r2SCAN+U run on LiMn2Fe3O8 (P43212) finished: shear elastic modulus = 69 GPa, Young's modulus (Y) = 181 GPa
DFT-r2SCAN run on gadolinium yttrium ruthenium iodide (GdY₃RuI₅) (P1, #1) finished: enthalpy of formation = -1.25 eV/atom